{"formula": "bare Mo(110) versus amorphous SiO2 with 4.1 OH per nm²", "case": "initial uptake of Mo(CO)6 after the inhibitor benzenethiol (100 Pa; a full layer wherever it stays), precursor at 10 Pa", "xc": "transition-state theory on optB88-vdW//r²SCAN+rVV10 (no better than guessing on published processes)", "remark": "r2SCAN+rVV10 missed its lab check on sticking probabilities; first steps on ideal surfaces, not a film's selectivity; one patch of a glass that a learned potential made; the slab has a lower form; this approach missed its lab check on selectivity; uptake on Mo(110) may be too high", "log10 of the ratio of the uptake rate on Mo(110) to that on SiO2 at 150 °C": -0.6, "log10 of the ratio of the uptake rate on Mo(110) to that on SiO2 at 250 °C": -1.1, "log10 of the ratio of the uptake rate on Mo(110) to that on SiO2 at 350 °C": -1.4}